Calculated properties

[HSE06] tin lead germanide SnPb4Ge5 (space group R3m): theoretical band gap = 0.00 eV